Compound & System & Theory & Remark & Estimated outward translational energy of the desorbed Cl atom after a recoil of 6.472 eV [eV] & Estimated outward translational energy of the desorbed Cl atom after a recoil of 7.993 eV [eV] \\
\hline
clean amorphous HfO$_{2}$ after addition of HCl at 0.8 nm⁻² & recoil ejection of Cl from the surface, kick along the outward normal to the Cl atom, which has 1 Cl-Hf bond to the surface and is outermost, 1.19 nm² cell at 0 K & r2SCAN molecular dynamics & not checked against measurements; a learned potential made the glass & 0.41 & 1.96 \\